First-principles data

When Co-decorated Σ5 (210)[001] symmetric tilt GB in face-centred cubic Cu (substitutional at Cu site, 7.0 solute atoms/nm²) is calculated with LDA + Landauer transport (remark: the same calculation in r2SCAN missed its lab check on pure metals' clean boundaries; the solute hardly binds there; the solute's site lies off the boundary plane; the functionals differ widely on the added resistance; what a magnetic solute adds depends strongly on the functional), the solute-induced increase in specific grain boundary resistance is 0.422 fΩ m², the specific resistance (resistance × area) is 0.560 fΩ m², the average electron reflection coefficient is 39.4 % and the Landauer conductance per unit area is 0.7037 ×10¹⁵ S/m².
We ran LAK + Landauer transport on P substituting for Al at the Σ3 (112)[11̄0] symmetric tilt grain boundary in CsCl-type RuAl (1.15 at/nm² of solute) (remark: the same calculation in r2SCAN missed its lab check on pure metals' clean boundaries; the solute hardly binds there; the solute's site lies off the boundary plane; may not be converged) and found that its solute-induced increase in specific grain boundary resistance is 0.002 fΩ m², its specific resistance (resistance × area) is 0.699 fΩ m², its average electron reflection coefficient is 48.8 % and its Landauer conductance per unit area is 0.6983 ×10¹⁵ S/m².
We ran LAK + Landauer transport on Ti impurity at the hcp Ru (112̄3)[11̄00] symmetric tilt GB (substitutional at Ru site, 3.63 solute atoms/nm²) (remark: the same calculation in r2SCAN missed its lab check on pure metals' clean boundaries; may not be converged) and found that its solute-induced increase in specific grain boundary resistance is 0.007 fΩ m², its specific resistance (resistance × area) is 0.664 fΩ m², its average electron reflection coefficient is 53.7 % and its Landauer conductance per unit area is 0.8086 ×10¹⁵ S/m².
We ran r²SCAN + Landauer transport on Cl at the Σ11 STGB (boundary plane (113), tilt axis [11̄0]) in fcc Rh (substitutional at Rh site, 2.78 solute atoms/nm²) (remark: this method missed its lab check on pure metals' clean boundaries) and found that its solute-induced increase in specific grain boundary resistance is 0.133 fΩ m², its specific resistance (resistance × area) is 0.327 fΩ m², its average electron reflection coefficient is 43.6 % and its Landauer conductance per unit area is 1.333 ×10¹⁵ S/m².
We ran PBEsol + Landauer transport on C_i in the asymmetric Σ23 (40.5°) (5 1̄4 3)/(5̄ 1̄3 6) GB, bcc Mo (site no. 25 of 82 in order of increasing energy from a machine-learning potential, 0.66 solutes per nm²) (remark: the same calculation in r2SCAN missed its lab check on pure metals' clean boundaries) and found that its solute-induced increase in specific grain boundary resistance is 0.063 fΩ m², its specific resistance (resistance × area) is 0.954 fΩ m², its mean electron reflection probability for incidence from the (5 1̄4 3) grain is 54.8 %, its mean electron reflection probability for incidence from the (5̄ 1̄3 6) grain is 54.3 % and its Landauer conductance per unit area is 0.5714 ×10¹⁵ S/m².
We ran LAK + Landauer transport on Cl substituting for Ni at the Σ9 (221)[1-10] symmetric tilt grain boundary in CsCl-type NiAl (1.35 solute atoms per nm²) (remark: the same calculation in r2SCAN missed its lab check on pure metals' clean boundaries; a lower structure may exist; may not be converged) and found that its solute-induced increase in specific grain boundary resistance is 0.080 fΩ m², its specific resistance (resistance × area) is 1.26 fΩ m², its average electron reflection coefficient is 57.1 % and its Landauer conductance per unit area is 0.4540 ×10¹⁵ S/m².
When interstitial C at the Σ11 (113)[1-10] symmetric tilt grain boundary in fluorite CoSi2 (2.13 solute atoms per nm²) is calculated with PBEsol + Landauer transport (remark: the same calculation in r2SCAN missed its lab check on pure metals' clean boundaries; may not be converged), the solute-induced increase in specific grain boundary resistance is 0.45 fΩ m², the specific resistance (resistance × area) is 2.32 fΩ m², the average electron reflection coefficient is 65.3 % and the Landauer conductance per unit area is 0.2812 ×10¹⁵ S/m².